Calculations on monoclinic Cu5Pd3Sn3 in Cm, no. 8 with DFT (PBEsol) (remark: doubtful: the cell and its end members may not have kept one structure) yield a mixing enthalpy with respect to C2/m Pd8Sn3 and C2/m Cu8Sn3 of -63.41 meV/atom.